Simulation summary

* Sc$_2$GaN$_3$ (I4/mmm, no. 139): HSEsol calculated lowest direct band-gap energy E$_{dir}$ 1.544 eV
* CdCl$_2$ (Pnnm, no. 58): PW91 (remark: without LO-TO splitting) maximum zone-center phonon frequency (no LO-TO splitting) 262 cm^-1
* PbSnSTe (R3m, no. 160): PBE0@PBE calculated lowest direct band-gap energy E$_{dir}$ 1.038 eV
* moissanite-6H (SiC), initial structure: P63mc, variant 1: HSE06+D4 calculated lowest direct band-gap energy E$_{dir}$ 4.149 eV [observed: SiC (3C, F-43m): smallest direct gap 6.0 eV (298 K)]